DFT results

α-cristobalite SiO2(101) with 4.9 single silanols per nm², band of the O-H stretch of hydrogen-bonded OH bonded to Si (the higher in wavenumber of 2 such; one mode per cell) at the reacting site after the step O-Hf(C5H5)(NMe2)2* → O-HfH(C5H5)(NMe2)* + MeN=CH2 (earlier: HfCp(NMe2)3 binds at O-H and loses NMe2 as HNMe2), 1.6 nm² cell by r²SCAN+rVV10 (remark: such values missed their lab check in r2SCAN+rVV10; the product may have lower forms; rough for a hydrogen-bonded group) → anharmonic vibrational frequency in the Morse approximation 3305 1/cm
hydroxylated (0001) surface of hexagonal La2O3 with 10.0 OH groups per square nanometer, band of the O-H stretch of weakly hydrogen-bonded OH bonded to three La (2 modes per cell) at the reacting site after the step O-H* + MoO2Cl2 → O-MoO2Cl* + HCl, lateral cell size 1.2 nm² by r²SCAN+rVV10 (remark: such values missed their lab check in r2SCAN+rVV10; one of several forms of this termination; the product may have lower forms; rough for a hydrogen-bonded group) → anharmonic vibrational frequency in the Morse approximation 3568 1/cm